With DFT (r2SCAN), we obtain for Mo diffusion in the Ru bulk (remark: this method missed its lab check) an activation energy including any defect formation of 5.26 eV. Calculations on arsenic grain-boundary diffusion along the CSL Σ5 (310)[001] symmetric tilt boundary in face-centred cubic rhodium with RPBE (remark: the same calculation in r2SCAN missed its lab check; may depend on the cell's width) yield an activation energy including any defect formation (along [001]) of 1.47 eV, an activation energy including any defect formation (along [1-30]) of 1.85 eV, an activation energy in the easiest direction minus the bulk's of -1.08 eV and an activation energy in the easiest direction minus the bulk's, plus the segregation energy of -2.04 eV.